Computed values

formula & system & theory & remark & reaction energy with each species adsorbed separately [eV] \\
\hline
reaction Ru(hfac)2(CO)2* + O* → Ru(CF3C(O)CC(CF3)O)(hfac)(CO)2* + OH* on Ru(0001) & hfac: hexafluoroacetylacetonate & rev-vdW-DF2 & this method puts whole depositions too far uphill & -0.27 \\